La5Pd2Au in #140, neutral Au antisite on the La site (Au_La) (14-fold site), simulation box of 32 atoms
functional: r2SCAN+SOC
D(E) averaged from about 0.4 eV below to about 0.4 eV above EF: 1.044 states/eV per atom

Pt2AgTe3 in #164, neutral native Te interstitial (Te_i), simulation box of 36 atoms
functional: r2SCAN
remark: doubtful: a label or description may not fit the structure that was computed
D(E) averaged from about 0.4 eV below to about 0.4 eV above EF: 0.256 states/eV per atom

Sc5Si6 in #10, Mg-for-Sc substitution (Mg_Sc) (site 2 of 3), substitution level 1/20
functional: HISS
D(E) averaged from about 0.4 eV below to about 0.4 eV above EF: 0.309 states/eV per atom

In7N2P2Sb3 in R3m, neutral In vacancy (site 1 of 7), 42-atom cell
functional: PBEsol
D(E) averaged from about 0.4 eV below to about 0.4 eV above EF: 0.199 states/eV per atom

Ca3ZrPd4 in #123, Hf-for-Zr substitution (Hf_Zr), substitution level 1/4
functional: OFR2
D(E) averaged from about 0.4 eV below to about 0.4 eV above EF: 0.481 states/eV per atom

Cr2Ir9Ni in P4/mmm
functional: r2SCAN
remark: doubtful
D(E) averaged from about 0.4 eV below to about 0.4 eV above EF: 0.818 states/eV per atom
degree of spin polarisation around EF: 19.01 %
maximum atom-resolved spin moment: 2.348 μB

HfZrTaS6 in P3m1, Nb substituting for Ta, 1 in 4
functional: r2SCAN+rVV10
D(E) averaged from about 0.4 eV below to about 0.4 eV above EF: 0.267 states/eV per atom

Ag2Cu4O7F in P1, close pair
functional: r2SCAN+rVV10
D(E) averaged from about 0.4 eV below to about 0.4 eV above EF: 0.430 states/eV per atom
energy change ΔE on forming the pair from isolated defects: -0.120 eV

MgTiPtPd in #216, neutral Pt antisite on the Pd site (Pt_Pd), simulation box of 32 atoms
functional: r2SCAN
D(E) averaged from about 0.4 eV below to about 0.4 eV above EF: 0.707 states/eV per atom

Co3NiAs3S5 in #146, neutral As monovacancy (V_As), simulation box of 24 atoms
functional: WC
D(E) averaged from about 0.4 eV below to about 0.4 eV above EF: 0.482 states/eV per atom
degree of spin polarisation around EF: 7.53 %
total magnetic moment per cell: 1.946 μB
maximum atom-resolved spin moment: 0.778 μB

VSiSb in #129, Mo-for-vanadium substitution (Mo_V), substitution level 1/8
functional: MS1
D(E) averaged from about 0.4 eV below to about 0.4 eV above EF: 0.219 states/eV per atom

orthorhombic SrCuO2, W-for-Cu substitution (W_Cu), x_W = 12.5%
functional: vdW-DF3-opt2
D(E) averaged from about 0.4 eV below to about 0.4 eV above EF: 0.195 states/eV per atom